[r²SCAN] tetragonal La2FeCuN in P4/mmm: electrons per atom (filled shells, Cu 3d) = 9.7, band centre from the Fermi level (filled shells, Cu 3d) = -2.94 eV, electrons per atom (filled shells, N 2p) = 4.1, band centre from the Fermi level (filled shells, N 2p) = -4.35 eV